| Compound | Space group | System | Functional | Remark | Result | lab value |
|---|---|---|---|---|---|---|
| Hf2TiVO8 | P2/m | neutral vanadium-on-Hf antisite, relative to the pure elements, supercell of 24 atoms | r²SCAN | doubtful: it includes the strain energy of another functional's geometry | ΔEf 3.61 eV | - |
| InAl3P4 | P3m1 | neutral V_In, relative to the pure elements, supercell of 32 atoms | PET-OMat-S+D3(BJ) (machine-learned potential) | - | ΔEf 3.80 eV | - |
| HfSnO4 | Cmmm | (100) facet, film thickness 10.1 Å | PBEsol | doubtful: it includes the strain energy of another functional's geometry | surface energy 1.13 J m⁻² | - |
| Fe4Ni | Fmmm | (010) surface, 7.8 Å film | PBEsol | - | average nearest-neighbor distance 2.402 Å; separation of the film's two opposite outermost atomic planes 5.897 Å; minimum nearest-neighbour distance 2.373 Å | - |
| HfO2 | P4_2/nmc | Ta_Hf, sublattice concentration 1/8 | RPBE | - | computed largest gap near EF 3.838 eV; computed HOMO-LUMO energy gap ΔEHL 0.000 eV | HfO2 (phase not stated): band gap 6.0 eV (gate oxide) |
| CdHgSSe | R3m | (11-20) facet, film thickness 6.4 Å | HSE03 | - | computed bandgap energy 1.81 eV | - |
| Ga2AlAsSb2 | P3m1 | Si_Al, sublattice concentration 1/4 | PBEsol | doubtful | ΔE_sub 0.98 eV | - |
| TiMo | Cmmm | (100) surface, 6.3 Å film | EAM (force field) | - | surface energy 2.02 J m⁻² | - |